Computed values

| crystal | symmetry | system | functional | remark | surface formation energy [J m⁻²] | experimental value |
|---|---|---|---|---|---|---|
| wurtzite AlSb | - | (11-20) surface, 10.9-Å-thick slab | PET-MAD-S 1.6 (machine-learned potential) | - | 0.61 | - |
| monoclinic HfZrSi2 | P21/m | (010) surface, 5.7-Å-thick slab | PW91 | doubtful: it includes the strain energy of another functional's geometry | 1.83 | - |
| rhombohedral CaMgS2 | R-3m | (10-10) surface, 5.6-Å-thick slab | DFT-PBE | - | 0.78 | - |
| orthorhombic NiAl2 | Immm | (001) surface, 4.0-Å-thick slab | MACE-MPA-0 (machine-learned potential) | - | 1.33 | - |
| PdSn4 | Ccce | (001) surface, 6.5 Å film | DFT-PBE | - | 0.57 | - |
| hexagonal Cr2CO | P-6m2 | (11-20) surface, 8.2-Å-thick slab | DFT-PBE | doubtful | 1.87 | - |
| CsCl-type CsBr | Pm-3m | (110) surface, 12.0 Å film | DFT-PBE | doubtful: it includes the strain energy of another functional's geometry | 0.11 | - |
| monoclinic RbSO2F | P21/m | (001) surface, 6.8-Å-thick slab | PBE+D3(BJ) | doubtful: it includes the strain energy of another functional's geometry | 0.17 | - |
| tetragonal NbP | I41md | (110) surface, 7.0-Å-thick slab | DFT (LDA) | doubtful: it includes the strain energy of another functional's geometry | 2.65 | - |
| hexagonal WSn2 | P6222 | (0001) surface, 12.5-Å-thick slab | PET-OMAD-S (machine-learned potential) | - | 0.81 | - |
| hexagonal LaAu2 | P6/mmm | (10-11) surface, 5.4-Å-thick slab | DFT (r2SCAN) | - | 0.81 | - |
| β-Sn3N4 | P63/m | (0001) surface, 5.2 Å film | PET-MAD-S 1.6 (machine-learned potential) | - | 1.73 | - |
| tetragonal SiO2 | I-4 | (110) surface, 6.3-Å-thick slab | DFT-PBE | - | 1.57 | SiO2 (amorphous): mean surface energy = 0.26 J/m² (siloxane (Si-O-Si) surface) |
| CrB-type NbB | - | (001) surface, 4.7-Å-thick slab | DFT-PBEsol | - | 3.60 | - |
| tetragonal TiTaC2 | P4/mmm | (110) surface, 6.6-Å-thick slab | DFT-PBE | - | 1.53 | - |
| monoclinic GeSiO4 | P21/c | (001) surface, 9.4-Å-thick slab | RPBE | doubtful: it includes the strain energy of another functional's geometry | 1.04 | - |